First-principles data

* Ga<sub>3</sub>ZnCa (space group I4mm): r2SCAN meta-GGA total magnetic moment per atom 0.0 μ_B/atom